Calculated properties

According to r2SCAN+rVV10//rev-vdW-DF2, the reaction RuCp2* → Ru(cyclo[CCHCHCHCH])(Cp)* + H* on Ru(0001) (remark: this method puts whole depositions too far uphill) has a reaction energy relative to isolated adsorbed species, without coadsorbate interactions of -2.57 eV.